First-principles data

At the GGA-PBEsol level, B₂AsN (space group #160) (remark: doubtful: the cell is unstable against strain in DFT) shows a bulk modulus of 191 GPa.